Relaxed structures from a DFT study of the gas-phase protolysis TaF5 + HBr → TaBrF4 + HF

They can include metastable forms and fragments. Learned potentials proposed many of the starting structures.

The products' complex (1 Br, 5 F, 1 H and 1 Ta atoms, singlet), relaxed in ωB97X-D3(BJ):
8
pbc="F F F"
Ta 0.432 -0.329 0.268
F 1.321 -1.188 1.621
F -0.759 0.786 -1.413
F 1.493 -0.657 -1.222
F 1.243 1.351 0.438
F -0.683 -1.741 -0.251
Br -1.561 0.647 1.468
H -1.486 1.131 -0.91
